compound, symmetry, functional, result
Ba2V3O9H, P2_1/m, r²SCAN+U, electron mass (along b) 5.2 m_e
C4H12Co2N2O8P2, P-1, r²SCAN+U+rVV10, electron mass (at 12° from c) 18 m_e; electron mass (at 15° from a) 21 m_e
C18H28MnN6O2S2, P-1, r²SCAN+rVV10, electron mass (at 16° from the normal to the ac plane) 2.7 m_e; electron mass (at 15° from c) 6.0 m_e; electron mass (at 9° from the normal to the bc plane) 29 m_e
C7H10BrNO4S, P-1, r²SCAN+rVV10, electron mass (at 12° from the normal to the ac plane) 2.4 m_e; electron mass (at 8° from a) 3.1 m_e
C12H10CrO6, P2_1, r²SCAN+rVV10, electron mass (along b) 7.1 m_e; electron mass (at 7° from the normal to the bc plane) 29 m_e
calcium hexaborate, P2_1/c, r2SCAN, electron mass (at 10° from [10−1]) 0.59 m_e; electron mass (along b) 0.67 m_e; electron mass (at 14° from [101]) 0.75 m_e
PuSrNa2F8, I-4m2, r2SCAN, electron mass (in the ab plane) 44 m_e
NiCd2F6, P4_2/mnm, r²SCAN+U, electron mass (in the ab plane) 0.49 m_e; electron mass (along c) 0.46 m_e
MnLiKSe2, I-4m2, r2SCAN, electron mass (in the ab plane) 1.1 m_e; electron mass (along c) 4.1 m_e
LiInC2O6, R-3, r2SCAN, electron mass (in the ab plane) 0.64 m_e; electron mass (along c) 7.0 m_e
C4H6ClN3O5, Pca2_1, r²SCAN+rVV10, electron mass (along c) 4.0 m_e; electron mass (along b) 6.5 m_e
Cs2Sc2USe6, C2/m, r²SCAN+rVV10, electron mass (along a) 7.0 m_e; electron mass (along b) 17 m_e